According to ωB97M-V/SMD//B3LYP-D4 with no outer waters, [Hg(OH)(H2O)2]+ in water (distorted T-shaped, singlet) has a Wiberg index for the mercury–hydroxide bond of 0.54, a minimum Hg–water Wiberg bond order of 0.04 and a highest Wiberg bond index (WBI) between Hg and a coordinated water molecule of 0.25.